Simulation summary

At the r2SCAN+rVV10 level, Heusler Co2NbAl shows a net magnetic moment of 0.50 μB per atom. When it is measured, the saturation moment per atom is 0.338 μB (at 4.2 or 5 K). At the the learned potential PET-MAD, at its own relaxed structure and not DFT's level, Pd2HgIn (Pmmm) shows a volume by a learned potential of 17.55 Å³ per atom, a formation energy by a learned potential of -0.411 eV per atom and an energy above rivals by a learned potential of 31 meV per atom. According to r²SCAN, TiWCo2Ge2 (I-42d) has a formation energy of -0.39 eV per atom. At the r²SCAN level, strontium metaphosphate (Fdd2) shows a formation energy of -2.71 eV per atom. As measured, SrP2O6 (phase not stated) has a formation enthalpy of -587.5 kcal/mol, or -2.831 eV/atom (derived from vapour pressure data, Knudsen effusion). According to PBE, YMn3B2 (P6/mmm) has a largest atomic moment of 1.63 μB, a magnetisation of 0.82 T, a size of the spin polarisation at Fermi level of 34 % and a lead of parallel spins over the best other order of 27 meV per magnetic atom. At the r2SCAN+rVV10 level, Ta13Re3PdSe2 (I4mm) (no spin) shows a density of 15.95 g/cm³, a cohesive energy of 7.83 eV/atom and a states at Fermi level of 0.556 per eV per atom. At the r2SCAN+U level, quadruple perovskite YMn3Al4O12 shows a bulk modulus of 229 GPa. According to r²SCAN, Na3Li4Ca4Bi5 (I-4) has a density of 4.44 g/cm³, an energy above competing phases of 83 meV/atom and a cohesive energy of 2.60 eV/atom. According to r2SCAN+rVV10, NaSrSb (F-43m) has a net magnetic moment of 0.00 μB per atom. According to r²SCAN, Rb2Hg3In (R-3m) has a net magnetic moment of 0.00 μB per atom. According to r²SCAN, LiV3S6 (P-1) has a net magnetic moment of 0.00 μB per atom. At the r²SCAN level, Re2OsAl4Si2 (P4/mmm) shows a volume of 13.6 Å³ per atom. According to r2SCAN+rVV10, Ca(HSO4)2·H2O (C2/c) has a volume of 11.8 Å³ per atom. According to r²SCAN, Y2Pt3Si (Pc) has a volume of 19.2 Å³ per atom. According to r2SCAN+rVV10, ZrSe2S (P21/m) (gap: HSE06, wavelength: 589, thickness: 500) has a calculated Kane energy of the transition across the least direct gap of 0.00 eV. At the r2SCAN+rVV10 level, potassium triselenide (Cmc21) shows a density of 3.51 g/cm³, an energy above competing phases of -40 meV/atom and a cohesive energy of 2.95 eV/atom. In the lab, it shows a density of 3.31 g/cm³ (directly measured, not X-ray density).